Simulation summary

compound	case	functional	remark	result
HCOOH* → CHOH* + O* on EtCp-precovered Rh(211) (1.7 EtCp/nm²)	1.78 nm² cell	r2SCAN+rVV10//rev-vdW-DF2	the same calculation in rev-vdW-DF2 missed its lab check on clean surfaces' barriers; the slab's lower magnetic state isn't used	energy barrier for the surface reaction from the adsorbed initial state 0.88 eV; activation energy of the reverse reaction from the separately adsorbed products 1.24 eV
reaction Mo((CH3)3CN)2(N(CH3)2)* → Mo((CH3)3CN)2* + N(CH3)2* on Mo/Si-terminated tetragonal MoSi2(110)	-	RPBE//rev-vdW-DF2	-	energy barrier for the surface reaction from the adsorbed initial state 0.58 eV
dissociation step *HCOOH → *HCO + *OH on Cl/Mo(321) with 7.2 Cl atoms per nm² already on the surface	1.11 nm² cell	rev-vdW-DF2	this method missed its lab check on clean surfaces' barriers; the layer rearranges into a higher form than its reference, and a lower one may exist	energy barrier for the surface reaction from the adsorbed initial state 0.44 eV
the reaction Al(C2H5)3* → Al(C2H5)2* + C2H5* on Al/Co-terminated CoAl(110) precovered with 14.3 Al per nm²	0.91 nm² cell	r2SCAN+rVV10//rev-vdW-DF2	the same calculation in rev-vdW-DF2 missed its lab check on clean surfaces' barriers; an adsorbed state may be short-lived; it may split as it lands; the saddle has no imaginary mode on a rigid slab; the slab's lower magnetic state isn't used	energy barrier for the surface reaction from the adsorbed initial state 0.02 eV
dissociation of adsorbed HCOOH into adsorbed HCOO and H on Ru(0001) with 1.9 preadsorbed Cp ligands per nm²	1.59 nm² cell	rev-vdW-DF2	this method missed its lab check on clean surfaces' barriers	energy barrier for the surface reaction from the adsorbed initial state 0.12 eV; activation energy of the reverse reaction from the separately adsorbed products 1.50 eV
formation of 2 O* from surface-bound O2 on the (111) facet of Ir with 1.2 Cp rings per nm² already adsorbed	1.61 nm² cell	RPBE//rev-vdW-DF2	-	energy barrier for the surface reaction from the adsorbed initial state 0.01 eV; activation energy of the reverse reaction from the separately adsorbed products 2.18 eV
reaction SiHCl3* → SiHCl2* + Cl* on Si-terminated CoSi2(111) precovered with 1.8 PF3 per nm²	1.12 nm² cell	rev-vdW-DF2	this method missed its lab check on clean surfaces' barriers	energy barrier for the surface reaction from the adsorbed initial state 1.18 eV; activation energy of the reverse reaction from the separately adsorbed products 1.77 eV; E_TS relative to the gas-phase reactant 0.69 eV; difference in gas-referenced transition-state energy between the covered and clean surfaces (covered − clean) 0.06 eV
HfCp(N(CH3)2)2(ad) → Hf(N(CH3)2)2(ad) + Cp(ad) on HfN(100) (Hf/N-terminated)	-	RPBE//rev-vdW-DF2	the barrier may be too low, as DFT didn't follow the whole path; a much lower path may exist; DFT didn't follow the whole path	energy barrier for the surface reaction from the adsorbed initial state 1.49 eV
loss of one H atom from adsorbed SiH(CH3)3 to the Ni(111) surface, leaving Si(CH3)3* and H*	-	r2SCAN+rVV10//rev-vdW-DF2	the same calculation in rev-vdW-DF2 missed its lab check; the path may rise further; it probably has a faster way to split; only an estimate, as no saddle converged	energy barrier for the surface reaction from the adsorbed initial state 0.19 eV; E_TS relative to the gas-phase reactant -0.29 eV
reaction Cu(hfac)(cod)* → Cu(cod)* + hfac* on Al-terminated θ-CuAl2(001) precovered with 1.6 hfac per nm²	1.83 nm² cell, cod: 1,5-cyclooctadiene, hfac: hexafluoroacetylacetonate	RPBE//rev-vdW-DF2	the surface itself rearranges; the layer rearranges into a higher form than its reference, and a lower one may exist; an adsorbed state may be short-lived; it may split as it lands; the barrier may be far too high, as the path may not begin at the reactant's lowest pose; the reactant is unbound in this method, so this means little	energy barrier for the surface reaction from the adsorbed initial state 0.80 eV
reaction Ni(cyclo[CCHCHCHCH])* → Ni* + cyclo[CCHCHCHCH]* on Ni/Si-terminated NiSi(010) (axes b < a < c)	-	RPBE//rev-vdW-DF2	the saddle has no imaginary mode on a rigid slab	energy barrier for the surface reaction from the adsorbed initial state 0.58 eV
reaction Ti(CH3CH(CH2)O)* → Ti* + CH3CH(CH2)O* on Si/Ti-terminated C54-TiSi2(131) (axes a < b < c)	-	rev-vdW-DF2	this method missed its lab check	energy barrier for the surface reaction from the adsorbed initial state 0.87 eV
surface decomposition of Al(CH2CHCH2)I* to Al(CH2CHCH2)* + I* on the Al termination of Ni2Al3(10-11)	-	optB88-vdW//rev-vdW-DF2	the same calculation in rev-vdW-DF2 missed its lab check	energy barrier for the surface reaction from the adsorbed initial state 0.15 eV
reaction Sc(cyclo[CCHCHCHCH])* → Sc* + cyclo[CCHCHCHCH]* on Sc/Si-terminated ScSi(010) (axes c < a < b)	-	optB88-vdW//rev-vdW-DF2	the same calculation in rev-vdW-DF2 missed its lab check; the saddle has no imaginary mode on a rigid slab; DFT didn't follow the whole path	energy barrier for the surface reaction from the adsorbed initial state 1.67 eV
reaction Ru(C6H6)(chd)* → Ru(cyclo[CCHCHCHCHCH])(chd)* + H* on Al-terminated RuAl(100) precovered with 6.2 CH3 per nm²	1.61 nm² cell, chd: 1,3-cyclohexadiene	RPBE//rev-vdW-DF2	the barrier may be too high, as the path starts above the reactants' lowest state; the reactant is unbound in this method, so this means little	energy barrier for the surface reaction from the adsorbed initial state 3.53 eV
reaction CH4* → CH3* + H* on Ni-terminated δ-Ni2Si(100) (axes b < a < c) precovered with 7.6 CH3 per nm²	1.05 nm² cell	optB88-vdW//rev-vdW-DF2	the same calculation in rev-vdW-DF2 missed its lab check on clean surfaces' barriers; the layer rearranges into a higher form than its reference, and a lower one may exist; the search may have missed a lower arrangement of the layer	energy barrier for the surface reaction from the adsorbed initial state 1.97 eV; activation energy of the reverse reaction from the separately adsorbed products 0.29 eV; E_TS relative to the gas-phase reactant 1.79 eV; difference in gas-referenced transition-state energy between the covered and clean surfaces (covered − clean) 1.14 eV